formula & symmetry & system & method & mean distance to the nearest neighbour [Å] & distance between the film's outermost nuclei [Å] & shortest distance between two atoms [Å] \\
\hline
tetragonal WPt3Cu2(110) & P4/mmm, #123 & 3.9 Å thick film & r2SCAN & 2.580 & 1.997 & 2.552 \\